| Compound | Symmetry | Theory | Magnetisation μ0M [T] | Spin polarization at EF [%] |
|---|---|---|---|---|
| Co3Ir | Pmmn | r²SCAN | 1.60 | -56 |
| Mn6CoIr | Amm2 | r²SCAN | 0.93 | 8 |